hydrogen-terminated Si(110) surface, reaction SnCl4(g) + H* → SnCl3* + HCl(g) (exchange with a surface group; the two bonds swap partners) at a surface Si atom, 1.25 nm² cell | r2SCAN+rVV10 | transition-state interatomic distance of the Sn–Si bond made in the reaction 2.81 angstrom | transition-state interatomic distance of the Cl–H bond made in the reaction 1.72 angstrom | TS bond length of the Sn–Cl bond that is cleaved 2.63 angstrom | TS bond length of the Si–H bond that is cleaved 1.79 angstrom | lower bound on the TS imaginary frequency 935 1/cm